DFT results

## AgCuAl2S4 (I-42m), Ge substituting for Al, 1 in 8
DFT-PBEsol results
remark: doubtful
total spin magnetic moment of the cell: 0.101 μ_B
highest spin magnetic moment among all atomic sites: 0.017 μ_B

## V$_2$O$_5$ (Fdd2), substitutional N impurity at the O site (N$_{\mathrm{O}}$) (site 1 of 3), dopant: N, 10%
DFT-r2SCAN results
total spin magnetic moment of the cell: 1 μ_B
highest spin magnetic moment among all atomic sites: 0.639 μ_B

## ZrHg$_3$Se$_2$Cl$_6$ (P2$_1$/c), substitutional Ga impurity at the Hg site (Ga$_{\mathrm{Hg}}$) (site 1 of 2), dopant: Ga, 16.7%
rVV10 results
total spin magnetic moment of the cell: 0.993 μ_B
highest spin magnetic moment among all atomic sites: 0.217 μ_B

## Co6SiGe2 (P-62m), Al substituting for Ge, 1 in 6
r²SCAN+rVV10 results
remark: doubtful
total spin magnetic moment of the cell: 22.17 μ_B

## MoLiRbO$_4$ (Cc), substitutional Cd impurity at the Li site (Cd$_{\mathrm{Li}}$), 1 of 4 replaced
WC results
total spin magnetic moment of the cell: 1 μ_B
highest spin magnetic moment among all atomic sites: 0.422 μ_B

## GeBi$_2$Se$_4$ (R$\bar{3}$m), substitutional Ti impurity at the Bi site (Ti$_{\mathrm{Bi}}$), 1 of 8 replaced
r²SCAN+rVV10 results
total spin magnetic moment of the cell: 1 μ_B
highest spin magnetic moment among all atomic sites: 0.904 μ_B

## tetragonal CdCu$_2$GeSe$_4$, substitutional Bi impurity at the Cd site (Bi$_{\mathrm{Cd}}$), 1 of 5 replaced
WC results
remark: doubtful: the moment doesn't fit the electron count, so bands are partly filled on this k-mesh
total spin magnetic moment of the cell: 0.759 μ_B
highest spin magnetic moment among all atomic sites: 0.100 μ_B

## Ag$_2$KCs$_3$Sb$_2$ (Pm), neutral Sb vacancy (V$_{\mathrm{Sb}}$) (9-fold site), periodic cell with 32 atoms
DFT-PBEsol results
remark: doubtful: the moment doesn't fit the electron count, so bands are partly filled on this k-mesh
total spin magnetic moment of the cell: 0.516 μ_B
highest spin magnetic moment among all atomic sites: 0.033 μ_B

## Sn$_4$TiS$_5$Se$_5$, substitutional P impurity at the S site (P$_{\mathrm{S}}$) (site 1 of 5) in a sheet, 1 of 10 replaced
HSE03 results
remark: doubtful
total spin magnetic moment of the cell: 0.000 μ_B
highest spin magnetic moment among all atomic sites: 0.155 μ_B

## CrF5 (Pbcm), Cl substituting for F (site 3 of 4), 1 in 20
DFT-r2SCAN results
total spin magnetic moment of the cell: 4 μ_B
highest spin magnetic moment among all atomic sites: 1.011 μ_B

## AgF$_2$H (R$\bar{3}$m), neutral H vacancy (V$_{\mathrm{H}}$), periodic cell with 32 atoms
DFT-PBEsol results
total spin magnetic moment of the cell: 0.999 μ_B
highest spin magnetic moment among all atomic sites: 0.116 μ_B

## monoclinic CaBaGeS₄ (P2₁/m), N incorporated on the S sublattice (N_{S}) (site 1 of 3), 1/16 substitution
TASK results
total spin magnetic moment of the cell: 1 μ_B
highest spin magnetic moment among all atomic sites: 0.631 μ_B

## GaNiCr$_4$S$_8$ (I$\bar{4}$m2), neutral Ga-on-Cr antisite (Ga$_{\mathrm{Cr}}$), periodic cell with 28 atoms
DFT-r2SCAN results
total spin magnetic moment of the cell: 23 μ_B
highest spin magnetic moment among all atomic sites: 2.864 μ_B

## MnCa$_2$I$_6$, neutral Mn-on-Ca antisite (Mn$_{\mathrm{Ca}}$) in a sheet, periodic cell with 36 atoms
r²SCAN+rVV10 results
total spin magnetic moment of the cell: 25 μ_B
highest spin magnetic moment among all atomic sites: 4.665 μ_B

## CdCu$_2$SiS$_4$ (Pmn2$_1$), substitutional Ti impurity at the Cd site (Ti$_{\mathrm{Cd}}$), 1 of 4 replaced
DFT-PBEsol results
total spin magnetic moment of the cell: 1.953 μ_B
highest spin magnetic moment among all atomic sites: 1.331 μ_B

## CsK2Br3 (P-3m1), neutral Br vacancy (next to 3 Cs and 3 K), 24-atom cell
DFT (LDA) results
remark: doubtful: the moment doesn't fit the electron count, so bands are partly filled on this k-mesh
total spin magnetic moment of the cell: 0.890 μ_B
highest spin magnetic moment among all atomic sites: 0.011 μ_B